Calculations on Ga₃Al₃Sb₄As₂ (P3m1) with HSE12 yield a theoretical energy band gap of 1.2 eV.